First-principles data

Formula, Symmetry, System, Theory, Calculated bandgap energy [eV]
RuNiPt2, Fm-3m, -, DFT-LDA, 0.00
Cu2Al7, P-31m, -, HSE06 hybrid DFT, 0.00
Mg2Cd3S5, Cm, -, RS-DDH, 3.21
rhombohedral BiAlO3, R3c, -, WC, 2.87
InBPSb, R3m, -, B1WC, 1.18
calcium fluoroberyllate (CaBeF4), I41/a, strained +5.4% in shear between [110] and [001], PBE0, 11.12
SnPt2Se6, R-3, -, HISS, 1.11
ZnAsP, Cm, -, HSE06 hybrid DFT, 0.00
CdSnSe2, P4/mmm, fixed CdPbSe2 cell, GGA-PBEsol, 0.00
Sr3CuAg2As3, R32, (10-10) in-plane biaxial strain of -1%, HSE12s, 0.00
HfWTi2C4, R3m, fixed TaWTi2C4 cell, r2SCAN meta-GGA, 0.00
SrPb4Se5, Immm, -, GW (G0W0@HSE06), 1.47
Zr4RuCu, Cmmm, (100) in-plane biaxial strain of -1%, HISS, 0.00
LaCu2Al, P63/mmc, -, HSE06 hybrid DFT, 0.00
NbGa, Cmcm, (010) in-plane biaxial strain of -0.5%, HSE06 hybrid DFT, 0.00
La2NiSn3, Pmm2, -, HSE06 hybrid DFT, 0.00